Simulation summary

CH$_2$NCH* → CH$_2$NC* + H*, Al/Cu-terminated η2-CuAl(001), axes b < c < a; optB88-vdW//rev-vdW-DF2 (remark: not checked against measurements); reaction energy at infinite separation of the adsorbed species: 0.75 eV